PBEsol gives orthorhombic Ni4SiGe3 (Pmn21) (-1.5% uniaxial strain along [001]) (remark: doubtful) a strain energy per atom of 1.040 meV per atom.

PBEsol predicts that perovskite KZnF3 (Pm-3m) (+2% uniaxial strain along [001], other dimensions held) has a strain energy per atom of 1.598 meV per atom and a σ (uniaxial, tension positive) of 2.485 GPa.

PW91 gives tetragonal Mn6AuGaC2 (P4/mmm) (+1% biaxial strain in the (100) plane) (remark: doubtful: it includes the strain energy of another functional's geometry) a strain energy per atom of 1.218 meV per atom.

PBEsol gives orthorhombic Pb3CdSeTe3 (Pmmm) (-1.2% uniaxial strain along [010]) (remark: doubtful) a strain energy per atom of 1.807 meV per atom.

PBE predicts that Pb2TeS (R-3m) (+2% uniaxial strain along [11-20], other dimensions held) has a strain energy per atom of 2.950 meV per atom and a σ (uniaxial, tension positive) of 1.475 GPa.

rev-vdW-DF2 predicts that rhombohedral CaSnO3 (R-3) (-0.5% uniaxial strain along [0001]) has a strain energy per atom of 0.149 meV per atom and a σ (uniaxial, tension positive) of -0.685 GPa.

MACE-MPA-0 (machine-learned potential) predicts that trigonal SrBa2F6 (P-3m1) (+3.38% shear strain between [0001] and [11-20]) has a strain energy per atom of 1.807 meV per atom and a shearing stress (τ) of 0.876 GPa.

PET-OMAD-S+D3(BJ) (machine-learned potential) predicts that TlGaSSe (P-6m2) (-2% uniaxial strain along [1-100]) has a strain energy per atom of 1.906 meV per atom and a σ (uniaxial, tension positive) of -1.278 GPa.

SevenNet-l3i5 (machine-learned potential) gives ZrNbF6 (Fm-3m) (+1% biaxial strain in the (111) plane) a strain energy per atom of 0.277 meV per atom and a mean biaxial stress (tension positive) of 0.251 GPa.

PET-MAD-S 1.6 (machine-learned potential) predicts that cubic TiNbCo4 (F-43m) (-1.5% biaxial strain in the (110) plane) has a strain energy per atom of 6.652 meV per atom and a mean biaxial stress (tension positive) of -6.092 GPa.

r2SCAN predicts that 2H-GaSb (-3% biaxial strain in the (10-10) plane) has a strain energy per atom of 20.73 meV per atom and a mean biaxial stress (tension positive) of -3.955 GPa.

LDA gives Ta2VC3 (Immm) (+1.5% biaxial strain in the (100) plane) (remark: doubtful) a strain energy per atom of 8.925 meV per atom.

PBEsol predicts that cubic SnS2 (Fd-3m) (+1% uniaxial strain along [110]) has a strain energy per atom of 0.491 meV per atom and a σ (uniaxial, tension positive) of 0.670 GPa.

PET-OMat-S (machine-learned potential) gives orthorhombic Cd3Hg3Zn2Se8 (Cmm2) (+2.4% biaxial strain in the (001) plane) a strain energy per atom of 4.614 meV per atom and a mean biaxial stress (tension positive) of 1.068 GPa.

MS2 predicts that trigonal Sn5SiGe6 (P3m1) (-1% biaxial strain in the (11-20) plane) (remark: doubtful) has a strain energy per atom of 1.944 meV per atom.

PET-OMat-S (machine-learned potential) gives tetragonal Ba2AlTaO6 (P4/mmm) (-2% biaxial strain in the (100) plane) a strain energy per atom of 10.24 meV per atom and a mean biaxial stress (tension positive) of -6.522 GPa.

PET-OMat-S (machine-learned potential) gives tetragonal Ti4NiP (P4/mcc) (-1.5% biaxial strain in the (100) plane) a strain energy per atom of 4.237 meV per atom and a mean biaxial stress (tension positive) of -3.150 GPa.

PBE predicts that monoclinic Cd6Hg2MgZnTe10 (Pm) (+1% biaxial strain in the (001) plane) has a strain energy per atom of 1.269 meV per atom and a mean biaxial stress (tension positive) of 0.642 GPa.

PBE gives tetragonal BaTiO3 (+1.2% uniaxial strain along [001]) a strain energy per atom of 0.180 meV per atom and a σ (uniaxial, tension positive) of 0.567 GPa.

SevenNet-0 (machine-learned potential) predicts that Ti3Fe5 (Im-3m) (-3% biaxial strain in the (001) plane) has a strain energy per atom of 15.02 meV per atom and a mean biaxial stress (tension positive) of -5.926 GPa.

MACE-MPA-0+D3(BJ) (machine-learned potential) gives trigonal BaCaSb4O12 (P-31m) (+1.6% biaxial strain in the (0001) plane) a strain energy per atom of 6.692 meV per atom and a mean biaxial stress (tension positive) of 4.499 GPa.

PBE+D3 predicts that trigonal LuF3 (P-3m1) (-2.4% uniaxial strain along [0001]) has a strain energy per atom of 8.397 meV per atom and a σ (uniaxial, tension positive) of -8.251 GPa.

PET-OMat-S (machine-learned potential) gives monoclinic HfTiGeSi3 (C2) (+3% shear strain between [001] and [010]) a strain energy per atom of 3.077 meV per atom and a shearing stress (τ) of 2.096 GPa.

PBE gives wurtzite GaN (P63mc) (+1% biaxial strain in the (0001) plane) a strain energy per atom of 2.918 meV per atom and a mean biaxial stress (tension positive) of 3.842 GPa.

PET-OMat-S+D3(BJ) (machine-learned potential) gives NaNbO3 (Pna21) (-1.5% biaxial strain in the (001) plane) a strain energy per atom of 3.744 meV per atom and a mean biaxial stress (tension positive) of -3.489 GPa.

MACE-MPA-0 (machine-learned potential) predicts that CuZr (Cm) (+2.4% uniaxial strain along [100]) has a strain energy per atom of 1.462 meV per atom and a σ (uniaxial, tension positive) of 1.105 GPa.

optB88-vdW gives γ-GaSe (R3m) (-2% biaxial strain in the (0001) plane) a strain energy per atom of 6.460 meV per atom and a mean biaxial stress (tension positive) of -2.132 GPa.

PBEsol predicts that GeSi7 (R3) (+0.8% biaxial strain in the (0001) plane) has a strain energy per atom of 1.401 meV per atom and a mean biaxial stress (tension positive) of 1.493 GPa.

PET-OMat-S (machine-learned potential) gives K3TeF (Pm-3m) (-1.2% biaxial strain in the (001) plane) a strain energy per atom of 1.282 meV per atom and a mean biaxial stress (tension positive) of -0.583 GPa.

PBE gives layered perovskite LiLaTiO4 (-1.5% biaxial strain in the (001) plane) a strain energy per atom of 2.581 meV per atom and a mean biaxial stress (tension positive) of -2.190 GPa.

PET-OMAD-S (machine-learned potential) predicts that rhombohedral AlGa3O6 (R3) (-0.8% biaxial strain in the (10-10) plane) has a strain energy per atom of 1.470 meV per atom and a mean biaxial stress (tension positive) of -3.128 GPa.

PET-OMat-S (machine-learned potential) gives scheelite CaWO4 (-3% biaxial strain in the (001) plane, other dimensions held) a strain energy per atom of 16.82 meV per atom and a mean biaxial stress (tension positive) of -7.246 GPa.